Simulation summary

At the r²SCAN level, a neutral Cu monovacancy in sulvanite-type Cu3NbSe4 (Cu-rich) shows a defect formation energy of 1.06 eV.
According to r2SCAN+rVV10, Nb2NiS5 (Cmcm) has an exfoliation energy (E_exf) of 19.8 meV Å⁻², an E_exf of 64 meV per atom, a work function W of the 2D sheet of 5.69 eV, an overall nucleus-to-nucleus thickness of the 2D sheet of 3.95 Å and a monolayer strain on release from the crystal of 0.0 %.
At the r2SCAN+rVV10 with HSE06 band edges level, an O monovacancy in Sr3SiO (Pnma) (remark: further charges may be stable) shows an unpaired-electron count n_unp at a net charge of +1 of 1 and an unpaired-electron count n_unp at a net charge of 0 of 0.00.
At the r2SCAN+rVV10 level, the Ge–Te antisite pair in ordered GeTe0.25Se0.75 (R3m) (charge: 0) shows an energy required to interchange two atoms on nearby lattice sites of 1.19 eV.
According to r²SCAN, the (101) surface of Ti4TaN4 (I4/m) (ending in Ti over N and Ti) has an average surface stress (fxx + fyy)/2 (positive in tension) of -0.1 N/m.
According to r2SCAN with HSE06 band edges, antisite Al on the Li sublattice in LiAlSi2O6 (C2/c) has an unpaired-electron count n_unp at a net charge of +2 of 0.00, an unpaired-electron count n_unp at a net charge of +1 of 1, an unpaired-electron count n_unp at a net charge of 0 of 0.00, an unpaired-electron count n_unp at a net charge of -2 of 0.00 and an unpaired-electron count n_unp at a net charge of -4 of 0.00.
According to r²SCAN, the (110) facet of Gd3ScO (Pm-3m) (a half-occupied layer of GdScO termination above 2 Gd) has an outward relaxation of surface Sc atoms relative to the slab center of -0.18 Å, an outward relaxation of surface Gd atoms relative to the slab center of 0.04 Å and an outward relaxation of surface O atoms relative to the slab center of -1.33 Å.
At the r²SCAN level, the (110) facet of BaZn13 (Fm-3c) (Zn termination above 2 Zn) shows an average surface stress (fxx + fyy)/2 (positive in tension) of 0.6 N/m.
At the r²SCAN level, the (100) facet of MgTa2N4 (Cmcm) (0.5 N (out of MgTa2N4) termination above MgTa2N3.5 (out of MgTa2N4) and MgTa2N4, from the bulk band edges) shows an ionization potential of 6.24 eV.
According to r2SCAN with HSE06 band edges, O-site F in scheelite CaWO4 (in the growth that favours it most) has a defect formation energy at mid-gap of 0.41 eV.
According to r2SCAN+rVV10 with HSE06 band edges, Sb-site C in ordered GaSb0.75As0.25 (P-43m) has a trap level Et − Ev (0/−1) of 0.02 eV and a trap depth Ec − Et (0/−1) of 0.45 eV.
According to r2SCAN+rVV10 with HSE06 band edges, antisite Sb on the In sublattice in InSbS3 (Pnma) (remark: further charges may be stable) has a trap level Et − Ev (+2/+1) of 0.95 eV, a trap depth Ec − Et (+2/+1) of 1.19 eV, a trap level Et − Ev (+1/0) of 0.95 eV and a trap depth Ec − Et (+1/0) of 1.18 eV.
According to HSE06, In-site Zr in wurtzite InP (remark: further charges may be stable) has a trap level Et − Ev (+1/0) of 1.38 eV and a trap depth Ec − Et (+1/0) of 0.10 eV.
According to r²SCAN, the (001) facet of Y3AgO6 (P-1) (a half-occupied layer of Ag termination above O, from the bulk band edges) has an ionization potential of 6.22 eV.
At the r²SCAN level, the (001) facet of chalcopyrite GaAs0.5P0.5 (I-42d) (a half-occupied layer of Ga termination above AsP) shows an energy of the lowest unoccupied surface state below the CBM of 0.51 eV and an average surface stress (fxx + fyy)/2 (positive in tension) of 0.0 N/m.
At the r²SCAN level, the (001) facet of Sr2RhO4 (I4/mmm) (O termination above Sr) shows a WF of 3.17 eV.
At the r2SCAN with HSE06 band edges level, a Ta monovacancy in wolframite-type GaTaO4 (remark: further charges may be stable) shows an unpaired-electron count n_unp at a net charge of +3 of 0.00, an unpaired-electron count n_unp at a net charge of +2 of 1, an unpaired-electron count n_unp at a net charge of 0 of 1, an unpaired-electron count n_unp at a net charge of -1 of 0.00, an unpaired-electron count n_unp at a net charge of -4 of 1 and an unpaired-electron count n_unp at a net charge of -5 of 0.00.
At the r2SCAN with HSE06 band edges level, Sb on Ge's site in BaGe2O5 (Cmce) (site 8f at 0 0.17 0.82, in the growth that favours it most) (remark: further charges may be stable) shows an E_form at the VBM (q = +1) of -2.60 eV and an E_form at the VBM (q = -1) of 5.14 eV.
According to HSE06, antisite Ba on the Sn sublattice in BaAg2SnSe4 (I222) (remark: further charges may be stable) has a trap level Et − Ev (0/−1) of 0.03 eV, a trap depth Ec − Et (0/−1) of 0.83 eV, a trap level Et − Ev (−1/−2) of 0.13 eV and a trap depth Ec − Et (−1/−2) of 0.74 eV.
At the r2SCAN with HSE06 band edges level, interstitial Zn in alpha-ZnP2O6 (remark: further charges may be stable) shows a ZPL energy for hole capture by the +1 charge state of 5.06 eV, a Franck–Condon shift for hole capture at charge +1 of 1.68 eV, a ⟨ħω⟩ (h⁺ capture, initial q = +1) of 63 meV, a lower-bound Huang-Rhys factor for capture of a hole by the defect with charge +1 of 26.8, a classical hole capture barrier from the configuration coordinate diagram (initial charge +1) of 1.70 eV and a luminescence peak if a centre of charge +1 captures a hole radiatively of 3.38 eV.
At the r2SCAN+rVV10 level, Tl4LaF7 (C2/m) shows a theoretical energy gap of 3.03 eV.
According to r²SCAN, the (001) facet of Pt5ZnP (P4/mmm) (a half-occupied layer of P termination above 2 Pt) has a surface energy γ of 1.43 J/m2.
According to r²SCAN, the (001) facet of ZrPd2 (I4/mmm) (Pd termination above Zr) has an average surface stress (fxx + fyy)/2 (positive in tension) of 1.6 N/m.
At the r²SCAN level, the (010) facet of NdRhSi2 (Cmcm) (a half-occupied layer of Nd termination above Rh) shows a WF of 2.67 eV.
At the r²SCAN level, the (001) facet of PdPtZn (Pm) (PdPt termination above Zn and Pd) shows a WF of 5.37 eV.
According to r2SCAN+rVV10 with HSE06 band edges, an interstitial Al atom in 2H-MoS2 (in the growth that favours it most) (remark: further charges may be stable) has an E_form at the VBM (q = +3) of 1.24 eV, an E_form at the VBM (q = +2) of 1.38 eV, an E_form at the VBM (q = +1) of 1.83 eV and an E_form at the VBM (q = 0) of 3.21 eV.
At the HSE06 level, the (101) facet of In4GeSb2Te (I-42m) (a half-occupied layer of Te termination above In, from the bulk band edges) shows an EA of 4.67 eV.
According to HSE06, Ge on La's site next to interstitial O in hexagonal La2O3 (P-3m1) (remark: the host may rearrange around Ge_La–O_i(-3); some electrons of Ge_La–O_i(-5) may be the host's own; the host may rearrange around Ge_La–O_i(-5)) has a trap level Et − Ev (−3/−5) of 4.85 eV and a trap depth Ec − Et (−3/−5) of 0.46 eV.
According to HSE06, an interstitial H atom complexed with In-site Zr in bixbyite In2O3 (Ia-3) has a pairing energy (positive if bound) for (Zr_In–H_i)^•• formed from Zr_In^• + H_i^• of -0.32 eV.
At the CCSD(T) embedded in RPA+ level, interstitial He diffusion in Al2O3 (corundum, q = 0) (remark: this method missed its lab check) shows a three-dimensional diffusion barrier of 2.39 eV.
At the r²SCAN level, the (010) facet of Ca2HfS4 (Cmmm) (a half-occupied layer of HfS2 termination above S) shows a surface energy γ of 0.53 J/m2.
At the r2SCAN with HSE06 band edges level, Hf-site Nb in SrHfSi3O9 (P-6c2) shows an emission FWHM at 300 K for hole capture in charge state 0 of 0.77 eV.